Ta3Te2 (space group C2/m) by r2SCAN+rVV10 => calculated density 11.00 g cm⁻³, signed distance to the hull of all other phases (positive above) 55 meV/atom, atomization energy per atom 6.26 eV atom⁻¹, total DOS at the Fermi energy 0.46 per eV per atom